crystal; symmetry; method; cell volume per atom [Å³/atom]
tantalum niobium nitride (Ta2NbN3); #190; PET-OMat-S (machine-learned potential); 11.6